Simulation summary

Compound  Case  Functional  Remark  Result
a vacancy of O at the 180° domain wall on (010) in polar orthorhombic (Pca21) ZrO2  with the tetragonal pattern reversed and the polar layers in register, which is locally Pbca, charge +2, defect at (0.25, 0.75, 0.25) of the non-polar parent's cell, 3-fold O site, one defect per 54 Å² of wall, wall moving with oxygen crossing the cation plane  HSE06 on r2SCAN+rVV10 geometries  not checked against measurements; uncorrected for its images' field, which can attract the wall  energy barrier for the domain wall to step through the defect in the easier direction 1.011 eV; activation energy for the domain wall to step through the defect (harder direction) 1.107 eV; overall migration barrier of the domain wall past the defect in the easier direction 1.172 eV; overall activation energy for the domain wall to cross the defect, harder direction 1.173 eV
non-crystalline Ga-Zn oxide of metal composition Ga:Zn = 1:5  78 O atoms, quenched sample no. 1, free of defects  r2SCAN with semicore states  such values missed their lab check; a learned potential made the glass  absolute oxygen-17 quadrupolar coupling C_Q averaged over all oxygen atoms 2.98 MHz; mean absolute value of C_Q (e²qQ/h) for ¹⁷O at the 24 sites bound to 3 metal centres 4.46 MHz; mean absolute value of C_Q (e²qQ/h) for ¹⁷O at the 53 sites bound to 4 metal centres 2.34 MHz
surface formed by adsorbing 10.6 I per nm² on clean NiSi(010) (Miller indices in the Pnma cell whose shortest axis is b)  surface unit cell of 1.13 nm²  r2SCAN+rVV10  a rebuilt layer, which a real surface needn't reach; the starting surface has a lower form  work function 4.89 eV; change in surface work function compared with the surface before modification 0.11 eV
the gas-phase reaction SiHMe3 + H2O → SiMe3(OH) + H2  -  transition-state theory on ωB97M(2)//PBE0-D3(BJ)  not checked against measurements; the barrier from the reactants' complex may be much higher  log10 of the reaction frequency per molecule (s⁻¹) in 100 Pa of co-reactant at 200 °C -15.1; log10 of the reaction frequency per molecule (s⁻¹) in 100 Pa of co-reactant at 300 °C -12.0; log10 of the reaction frequency per molecule (s⁻¹) in 100 Pa of co-reactant at 400 °C -9.8